DFT results

carborundum (SiC) [No. 186], Ga on Si's site at the stacking fault (4,1) on (0001), 4H polytype, Zhdanov numbers counted towards the Si face, charge -1
functional: r2SCAN (VASP)
remark: not checked against measurements; uncertain by about 0.005 eV from the potential step across the fault
segregation energy (on the site nearest the fault plane, negative if bound, from the bulk's hexagonal site, from the side of the polar fault on which the guest's energy is lower): 0.018 eV
segregation energy (on the lowest site near the fault, negative if bound, from the bulk's hexagonal site, from the side of the polar fault on which the guest's energy is lower): -0.063 eV